{"formula": "solid Sc(C13H28N3)(C5H5)2 (C13H28N3 has SMILES CC(C)N=C([N-]C(C)C)N(C(C)C)C(C)C)", "case": "molecular solid, space group: P21/c, formula units per primitive cell: 4, packing: hypothetical, from the Y analog", "xc": "PBE0-D4//rev-vdW-DF2", "remark": "the same calculation in rev-vdW-DF2 missed its lab check on differences between like compounds", "static sublimation energy (no vibrations) [kJ/mol]": 117.4, "sublimation enthalpy at 298 K (estimated as the static energy minus 2RT) [kJ/mol]": 112.4, "D4 dispersion part of the static sublimation energy [kJ/mol]": 134.5}
{"formula": "sublimation Ti2(C8H14NO2)2(OiPr)6(s) → Ti2(C8H14NO2)2(OiPr)6(g) (C8H14NO2 has SMILES COCCN=C(C)C=C(C)[O-])", "case": "molecular crystal, SG P-1, 1 f.u./primitive cell, hypothetical structure modeled on the Zr analog", "xc": "r²SCAN-D4//rev-vdW-DF2", "remark": "the same calculation in rev-vdW-DF2 missed its lab check on differences between like compounds", "static sublimation energy (no vibrations) [kJ/mol]": 162.2, "sublimation enthalpy at 298 K [kJ/mol]": 160.1, "D4 dispersion part of the static sublimation energy [kJ/mol]": 127.0}
{"formula": "solid Dy(C17H29)2(BH4) (C17H29 has SMILES CC(C)(C)c1cc(C(C)(C)C)[c-](C(C)(C)C)c1)", "case": "molecular crystal, space group C2/c, 2 formula units per primitive cell", "xc": "PBE0-D4//rev-vdW-DF2", "remark": "the same calculation in rev-vdW-DF2 missed its lab check on differences between like compounds", "static sublimation energy (no vibrations) [kJ/mol]": 130.4, "sublimation enthalpy at 298 K (estimated as the static energy minus 2RT) [kJ/mol]": 125.5, "D4 dispersion part of the static sublimation energy [kJ/mol]": 158.8}
{"formula": "solid La(C5H4SiMe3)3 (C5H4SiMe3 has SMILES C[Si](C)(C)c1cc[cH-]c1)", "case": "molecular crystal, orthorhombic, Pbca, Z = 8", "xc": "r²SCAN+rVV10//rev-vdW-DF2", "remark": "the same calculation in rev-vdW-DF2 missed its lab check on differences between like compounds", "static sublimation energy (no vibrations) [kJ/mol]": 147.1, "sublimation enthalpy at 298 K (estimated as the static energy minus 2RT) [kJ/mol]": 142.1}
{"formula": "solid Hf(C8H16NO)4 (C8H16NO has SMILES CC(C)N=C([O-])C(C)(C)C)", "case": "molecular crystal, space group Cc, 2 formula units per primitive cell, hypothetical packing copied from the Zr analogue", "xc": "rev-vdW-DF2", "remark": "this method missed its lab check on differences between like compounds; this functional's sublimation energies depend on the pseudopotentials", "static sublimation energy (no vibrations) [kJ/mol]": 162.3, "sublimation enthalpy at 298 K [kJ/mol]": 158.8, "energy to separate the crystal into unrelaxed molecules [kJ/mol]": 169.1, "energy change of a free molecule on relaxing from its shape in the crystal [kJ/mol]": -6.7}
{"formula": "sublimation 1/2 In2(NHtBu)2(NMe2)4(s) → InC8H22N3(g)", "case": "molecular solid, space group: P21/c, formula units per primitive cell: 2, packing: hypothetical, from the Al analog", "xc": "rev-vdW-DF2", "remark": "this method missed its lab check on differences between like compounds; the real compound may be bridged, and far less volatile; this functional's sublimation energies depend on the pseudopotentials", "static sublimation energy (no vibrations) [kJ/mol]": 173.7, "sublimation enthalpy at 298 K (estimated as the static energy minus 2RT) [kJ/mol]": 168.7}
{"formula": "solid Ti(C9H16NO2)2(NEt2)2 (C9H16NO2 has SMILES COCCCN=C(C)C=C(C)[O-])", "case": "molecular solid, space group: C2/c, formula units per primitive cell: 2, packing: hypothetical, from the Zr analog", "xc": "rev-vdW-DF2", "remark": "this method missed its lab check on differences between like compounds; this functional's sublimation energies depend on the pseudopotentials", "static sublimation energy (no vibrations) [kJ/mol]": 160.7, "sublimation enthalpy at 298 K (estimated as the static energy minus 2RT) [kJ/mol]": 155.7, "energy to separate the crystal into unrelaxed molecules [kJ/mol]": 169.5, "energy change of a free molecule on relaxing from its shape in the crystal [kJ/mol]": -8.9}
{"formula": "sublimation Ga2(C4H11OSi)2(CH2SiMe3)4(s) → Ga2(C4H11OSi)2(CH2SiMe3)4(g) (C4H11OSi has SMILES C[Si](C)(C)C[O-], CH2SiMe3 has SMILES C[Si](C)(C)[CH2-])", "case": "molecular crystal, SG P-1, 2 f.u./primitive cell", "xc": "r²SCAN+rVV10//rev-vdW-DF2", "remark": "the same calculation in rev-vdW-DF2 missed its lab check on differences between like compounds", "static sublimation energy (no vibrations) [kJ/mol]": 163.1, "sublimation enthalpy at 298 K [kJ/mol]": 159.5}
{"formula": "solid Mn(C17H29)(C13H23) (C17H29 has SMILES CC(C)(C)c1cc(C(C)(C)C)[c-](C(C)(C)C)c1, C13H23 has SMILES C=C(C=C([CH2-])C(C)(C)C)C(C)(C)C)", "case": "molecular crystal, SG P21/c, 4 f.u./primitive cell", "xc": "rev-vdW-DF2", "remark": "this method missed its lab check on differences between like compounds; this functional's sublimation energies depend on the pseudopotentials", "static sublimation energy (no vibrations) [kJ/mol]": 155.3, "sublimation enthalpy at 298 K (estimated as the static energy minus 2RT) [kJ/mol]": 150.3, "energy to separate the crystal into unrelaxed molecules [kJ/mol]": 162.2, "energy change of a free molecule on relaxing from its shape in the crystal [kJ/mol]": -6.9}
{"formula": "solid Hf(C15H39N4Si3)(NHtBu) (C15H39N4Si3 has SMILES C[Si](C)(C)[N-]CCN(CC[N-][Si](C)(C)C)CC[N-][Si](C)(C)C)", "case": "molecular crystal, space group Cc, 2 formula units per primitive cell, hypothetical packing copied from the Zr analogue, an ordered model of a disordered crystal", "xc": "rev-vdW-DF2", "remark": "this method missed its lab check on differences between like compounds; this functional's sublimation energies depend on the pseudopotentials", "static sublimation energy (no vibrations) [kJ/mol]": 140.8, "sublimation enthalpy at 298 K [kJ/mol]": 138.3, "energy to separate the crystal into unrelaxed molecules [kJ/mol]": 148.1, "energy change of a free molecule on relaxing from its shape in the crystal [kJ/mol]": -7.3}
{"formula": "solid Ga(C9H16NO2)3 (C9H16NO2 has SMILES CCOCCN=C(C)C=C(C)[O-])", "case": "molecular crystal, SG P21/c, 4 f.u./primitive cell", "xc": "rev-vdW-DF2", "remark": "this method missed its lab check on differences between like compounds; this functional's sublimation energies depend on the pseudopotentials", "static sublimation energy (no vibrations) [kJ/mol]": 171.5, "sublimation enthalpy at 298 K (estimated as the static energy minus 2RT) [kJ/mol]": 166.5, "energy to separate the crystal into unrelaxed molecules [kJ/mol]": 186.6, "energy change of a free molecule on relaxing from its shape in the crystal [kJ/mol]": -15.1}
{"formula": "solid Os(C9H5F3N3)2(CO)2 (C9H5F3N3 has SMILES FC(F)(F)c1cc(-c2ccccn2)[n-]n1)", "case": "molecular crystal, P2/c, Z = 4 (primitive cell), ordered model of the disordered structure", "xc": "r²SCAN+rVV10//rev-vdW-DF2", "remark": "the same calculation in rev-vdW-DF2 missed its lab check on differences between like compounds", "static sublimation energy (no vibrations) [kJ/mol]": 173.2, "sublimation enthalpy at 298 K [kJ/mol]": 168.4}
{"formula": "solid Mn(C13H23)2 (C13H23 has SMILES C=C(C=C([CH2-])C(C)(C)C)C(C)(C)C)", "case": "molecular crystal, SG C2/c, 4 f.u./primitive cell", "xc": "r²SCAN+rVV10//rev-vdW-DF2", "remark": "the same calculation in rev-vdW-DF2 missed its lab check on differences between like compounds", "static sublimation energy (no vibrations) [kJ/mol]": 145.3, "sublimation enthalpy at 298 K (estimated as the static energy minus 2RT) [kJ/mol]": 140.4}
{"formula": "solid La(C9H15O2)3(phen) (C9H15O2 has SMILES CC(C)C(=O)C=C([O-])C(C)C)", "case": "molecular solid, space group: P21/c, formula units per primitive cell: 4, packing: hypothetical, from the Dy analog", "xc": "rev-vdW-DF2", "remark": "this method missed its lab check on differences between like compounds; this functional's sublimation energies depend on the pseudopotentials", "static sublimation energy (no vibrations) [kJ/mol]": 199.2, "sublimation enthalpy at 298 K (estimated as the static energy minus 2RT) [kJ/mol]": 194.3, "energy to separate the crystal into unrelaxed molecules [kJ/mol]": 223.0, "energy change of a free molecule on relaxing from its shape in the crystal [kJ/mol]": -23.8}
{"formula": "solid Pd(C8H12NO4)2 (C8H12NO4 has SMILES CCC(=N)C(C(=O)OC)=C([O-])OC)", "case": "molecular crystal, SG P21/c, 4 f.u./primitive cell", "xc": "r²SCAN+rVV10//rev-vdW-DF2", "remark": "the same calculation in rev-vdW-DF2 missed its lab check on differences between like compounds", "static sublimation energy (no vibrations) [kJ/mol]": 218.3, "sublimation enthalpy at 298 K (estimated as the static energy minus 2RT) [kJ/mol]": 213.3}
{"formula": "solid La(C12H24N3)3 (C12H24N3 has SMILES CC(C)N=C([N-]C(C)C)N1CCCCC1)", "case": "molecular solid, space group: P-1, formula units per primitive cell: 2, packing: hypothetical, from the Ce analog", "xc": "r²SCAN+rVV10//rev-vdW-DF2", "remark": "the same calculation in rev-vdW-DF2 missed its lab check on differences between like compounds", "static sublimation energy (no vibrations) [kJ/mol]": 194.6, "sublimation enthalpy at 298 K (estimated as the static energy minus 2RT) [kJ/mol]": 189.7}
{"formula": "the sublimation Ti2(thd)2(OiPr)6(s) → Ti2(thd)2(OiPr)6(g)", "case": "molecular crystal, space group P-1, 1 formula unit per primitive cell, hypothetical packing copied from the Hf analogue, an ordered model of a disordered crystal", "xc": "PBE0-D4//rev-vdW-DF2", "remark": "the same calculation in rev-vdW-DF2 missed its lab check on differences between like compounds", "static sublimation energy (no vibrations) [kJ/mol]": 160.8, "sublimation enthalpy at 298 K [kJ/mol]": 158.9, "D4 dispersion part of the static sublimation energy [kJ/mol]": 196.7}
{"formula": "Ru(hfac)3 molecular crystal", "case": "molecular solid, space group: P21/c, formula units per primitive cell: 4, packing: hypothetical, from the Cr analog", "xc": "r²SCAN+rVV10//rev-vdW-DF2", "remark": "the same calculation in rev-vdW-DF2 missed its lab check on differences between like compounds", "static sublimation energy (no vibrations) [kJ/mol]": 157.9, "sublimation enthalpy at 298 K (estimated as the static energy minus 2RT) [kJ/mol]": 152.9}
{"formula": "solid Nb(C5H15N2Si)(NtBu)(NMe2)2 (C5H15N2Si has SMILES CN(C)[N-][Si](C)(C)C)", "case": "molecular solid, space group: P21/c, formula units per primitive cell: 8, packing: hypothetical, from the Ta analog", "xc": "PBE0-D4//rev-vdW-DF2", "remark": "the same calculation in rev-vdW-DF2 missed its lab check on differences between like compounds", "static sublimation energy (no vibrations) [kJ/mol]": 94.8, "sublimation enthalpy at 298 K (estimated as the static energy minus 2RT) [kJ/mol]": 89.8, "D4 dispersion part of the static sublimation energy [kJ/mol]": 111.0}
{"formula": "sublimation 1/2 Ca2(iPr-guan)4(s) → CaC18H40N6(g)", "case": "molecular solid, space group: P-1, formula units per primitive cell: 2, packing: hypothetical, from the Sr analog", "xc": "r²SCAN-D4//rev-vdW-DF2", "remark": "the same calculation in rev-vdW-DF2 missed its lab check on differences between like compounds", "static sublimation energy (no vibrations) [kJ/mol]": 175.8, "sublimation enthalpy at 298 K (estimated as the static energy minus 2RT) [kJ/mol]": 170.9}
{"formula": "sublimation 1/2 Ga2(NHtBu)2(NMe2)4(s) → GaC8H22N3(g)", "case": "molecular solid, space group: P21/c, formula units per primitive cell: 2, packing: hypothetical, from the Al analog", "xc": "r²SCAN+rVV10//rev-vdW-DF2", "remark": "the same calculation in rev-vdW-DF2 missed its lab check on differences between like compounds", "static sublimation energy (no vibrations) [kJ/mol]": 178.7, "sublimation enthalpy at 298 K (estimated as the static energy minus 2RT) [kJ/mol]": 173.7}
{"formula": "sublimation 1/2 Zr2(C12H22N2Si2)2(NMe2)4(s) → ZrC16H34N4Si2(g)", "case": "molecular crystal, SG C2/c, 2 f.u./primitive cell", "xc": "rev-vdW-DF2", "remark": "this method missed its lab check on differences between like compounds; this functional's sublimation energies depend on the pseudopotentials", "static sublimation energy (no vibrations) [kJ/mol]": 169.7, "sublimation enthalpy at 298 K (estimated as the static energy minus 2RT) [kJ/mol]": 164.8}
{"formula": "solid La(C2H12B2N)3(thf) (C2H12B2N has SMILES [BH3-][N+]([BH3-])(C)C)", "case": "molecular crystal, space group Pca21, 8 formula units per primitive cell, hypothetical packing copied from the Nd analogue, an ordered model of a disordered crystal", "xc": "r²SCAN-D4//rev-vdW-DF2", "remark": "the same calculation in rev-vdW-DF2 missed its lab check on differences between like compounds", "static sublimation energy (no vibrations) [kJ/mol]": 117.7, "sublimation enthalpy at 298 K (estimated as the static energy minus 2RT) [kJ/mol]": 112.8, "D4 dispersion part of the static sublimation energy [kJ/mol]": 80.9}
{"formula": "solid Y(C12H24N3)3 (C12H24N3 has SMILES CC(C)N=C([N-]C(C)C)N1CCCCC1)", "case": "molecular crystal, space group P-1, 2 formula units per primitive cell, hypothetical packing copied from the Ce analogue", "xc": "r²SCAN+rVV10//rev-vdW-DF2", "remark": "the same calculation in rev-vdW-DF2 missed its lab check on differences between like compounds", "static sublimation energy (no vibrations) [kJ/mol]": 190.2, "sublimation enthalpy at 298 K (estimated as the static energy minus 2RT) [kJ/mol]": 185.3}